DFT results

Calculations on Cs₄CrTe₄(110) surface (I4̄2m, No. 121) (21.2 Å film) with GGA-PBEsol yield an electron affinity of 3.00 eV.

With r²SCAN, we obtain for Sr₂CdO₃(101̄0) surface (P3̄m1, No. 164) (15.4 Å film) (remark: doubtful: the cells may differ in a second way, such as a distortion that only some of them made, so their differences needn't come from the stated change) an electron affinity of 1.89 eV.

With HSEsol, we obtain for a neutral phosphorus vacancy in BiP (P2/m, No. 10) (32-atom cell) a density of states within about 0.4 eV of the Fermi level of 0.194 states/eV per atom.

Calculations on Rb₂CdO₂(010) surface (Pbcn, No. 60) (9.5 Å film) with SCAN yield an electron affinity of 1.78 eV.

Calculations on a cesium-on-potassium substitution in K₂SiP₂ (Ibam, No. 72) (1 in 12) with M08-HX yield a calculated widest gap near the Fermi level of 3.737 eV and a calculated gap between filled and empty levels of 3.737 eV.

Calculations on ZrNb₃Fe₄P₄ (Pm, No. 6) with mBEEF yield a density of states within about 0.4 eV of the Fermi level of 0.479 states/eV per atom and an energy of mixing from ZrFeP and NbFeP in the Pnma structure of 2.326 meV/atom.

With GGA-PBEsol, we obtain for CdSn₄Te₅(100) surface (I4/m, No. 87) (9.8 Å film) (remark: doubtful: the gap is so narrow that the bands may be crossed or inverted) a calculated band gap of 0.13 eV.

Calculations on a neutral sulfur vacancy in MoSTe (P6̄m2, No. 187) (54-atom cell, from the pure elements) with PET-OMat-S (machine-learned potential) (remark: doubtful: it includes the strain energy of another functional's geometry) yield a formation energy of 2.92 eV.